Calculated properties

SrCoP2O7 (P21/c, No. 14) | r2SCAN+U | average on-site force constant of Sr 107 N/m | average on-site force constant of Co 173 N/m | average on-site force constant of P 1018 N/m | average on-site force constant of O 356 N/m
BaGa2Se4 (Cccm, No. 66), mobile holes (h⁺) | r2SCAN+SOC | highest power factor normalised by the relaxation time at 300 K 8.8 ×10¹⁰ W/(m K² s) | highest power factor normalised by the relaxation time at 600 K 23 ×10¹⁰ W/(m K² s) | highest power factor normalised by the relaxation time at 900 K 31 ×10¹⁰ W/(m K² s)
Nb3Ru5B2 (P4/mbm, No. 127), mobile holes (h⁺) | r2SCAN+SOC (remark: The undoped crystal's own electrons and holes change the coefficient by 10 μV/K or more up to 10²¹ per cm³ at 300 K, up to 10²¹ at 600 K and up to 10²¹ at 900 K, and the second set's often at heavier doping and lower temperature too. Those values hang on the overlap, and on giving electrons and holes the same relaxation time. r2SCAN can close a real gap) | Seebeck coefficient (1e+18 cm⁻³ doping, 600 K) 8 μV/K | Seebeck coefficient (1e+19 cm⁻³ doping, 600 K) 8 μV/K | Seebeck coefficient (1e+20 cm⁻³ doping, 600 K) 8 μV/K | Seebeck coefficient (1e+21 cm⁻³ doping, 600 K) 7 μV/K
Gd3ScO6 (R-3, No. 148) | DFT-r2SCAN | magnetization M 0.00 μB per atom
Cs2LiNbS4 (P-1, No. 2), T = 300 K | r2SCAN+rVV10 | percentage ratio of third-order to harmonic forces under classical thermal sampling 19 | Γ_4ph as a percentage of Γ_total for heat-carrying phonons 19 | off-diagonal contribution to lattice thermal conductivity in percent 22
CeHf3O8 (P-1), at 600 K | DFT-r2SCAN | phonon frequency below which 50% of the heat is carried 64 cm^-1 | phonon frequency below which 90% of the heat is carried 371 cm^-1
CoSbS (P213, No. 198) | DFT-r2SCAN | root-mean-square displacement of Co along one axis at 0 K 0.037 Å | root-mean-square displacement of Sb along one axis at 0 K 0.032 Å | root-mean-square displacement of S along one axis at 0 K 0.045 Å
SrCrF4 (I4/mcm, No. 140) | r2SCAN+U and HSE06 | high-frequency relative permittivity 2.24 | vibrational part of the static dielectric constant 4.39 | refractive index 1.50 | optical birefringence 0.005 | sub-bandgap reflectance 0.040 | electronic polarisability 6.15 Å³ per formula unit
Ni3In2Se2 (R-3m) | DFT-r2SCAN | cell volume per atom 17.1 Å³ per atom
ordered Bi2Te1.5Se1.5 (Cm, No. 8) | r2SCAN+rVV10 and r2SCAN (remark: signs depend on the cell's orientation) | d11 6.7 pC/N | d12 -0.1 pC/N | d13 -1.0 pC/N | d15 0.6 pC/N | d24 -5.8 pC/N | d26 10.5 pC/N
BiAlO3 (Pmc21, No. 26) | DFT-r2SCAN | strongest infrared line wavenumber 412 cm^-1 | band strength A of the most intense IR absorption 839 km/mol | sum of IR intensities 4909 km/mol | highest polar LO phonon frequency 790 cm^-1
Pt2Te3 (R-3m, No. 166) | DFT-r2SCAN | Drude plasma frequency in the a direction 3.7 eV | c-axis plasma frequency 2.0 eV
Y2Te3 (Fddd, No. 70) | r2SCAN+rVV10 and r2SCAN | valence-band Fröhlich constant 0.941 | h⁺ polaron binding energy 22 meV | polaron-renormalized hole effective mass 0.52 m_0 | mean polar LO phonon energy 23 meV
AgCo(SO4)2 (C2/m, No. 12) | r2SCAN+U | closest S–O contact distance 1.45 Å | closest Co–O contact distance 2.04 Å | closest Ag–O contact distance 2.12 Å
BiMnInO6 (P-31c, No. 163), T = 300 K | r2SCAN+U | lattice thermal conductivity 10 W/mK | kL (no isotope scattering) 10 W/mK | lattice thermal conductivity at a grain size of 100 nm 5.6 W/mK | lattice thermal diffusivity 3.9 mm²/s | isochoric heat capacity per unit volume 2.64 MJ/(m³ K) | heat-capacity-weighted anharmonic phonon linewidth as a percentage of frequency 1.1
Tl2CdGeTe4 (I-42m, No. 121) | r2SCAN+rVV10 | energy above the ground-state hull 0.0 meV atom⁻¹ | cohesive energy 2.84 eV/atom | volumetric mass density 7.24 g/cc | DFT+SOC formation energy -0.293 eV/atom
Ba12FeSi3S20 (Pm), at 300 K | r2SCAN+rVV10 | phonon frequency at 50% of cumulative κ_lat (grain size 100 nm) 35 cm^-1 | phonon frequency at 90% of cumulative κ_lat (grain size 100 nm) 72 cm^-1
tetragonal TlS (I4/mcm) | DFT-HSE06 | high-frequency relative permittivity 8.07 | refractive index 2.84 | optical birefringence 0.314 | sub-bandgap reflectance 0.230 | electronic polarisability 8.65 Å³ per formula unit
LaFe2SnO6 (P1), at 300 K | r2SCAN+U | phonon frequency below which 50% of the heat is carried 47 cm^-1 | phonon frequency below which 90% of the heat is carried 150 cm^-1
half-Heusler ScNiSb | DFT-r2SCAN | highest polar LO phonon frequency 265 cm^-1
LaYTi2O6 (Pmc21) | DFT-HSE06 | high-frequency relative permittivity 4.98 | refractive index 2.23 | optical birefringence 0.056 | sub-bandgap reflectance 0.145 | electronic polarisability 16.5 Å³ per formula unit
YZr4O9 (P1, No. 1) | r2SCAN and PBEsol+U | highest polar LO phonon frequency 677 cm^-1
CrSeS (P63mc, No. 186) | r2SCAN+rVV10 | average on-site force constant of Cr 240 N/m | average on-site force constant of Se 138 N/m | average on-site force constant of S 156 N/m
Ca(N3)2 (Fddd, No. 70) | DFT-r2SCAN | εs 7.1